Calculated properties

Calculations on the etch step (*NH)(*O)2SiF + HF(g) → (*NH)(*O)SiF2 + *OH (HF breaking the Si-O back bond; NH in place of one of the site's O neighbours) on single-silanol-terminated (101) surface of α-cristobalite SiO2 with a hydroxyl density of 4.9 nm⁻² (cell area 1.63 nm²) with r2SCAN+rVV10 yield a length of the new Si-F bond in the product of 1.60 Å and a length of the new O-H bond in the product of 0.96 Å.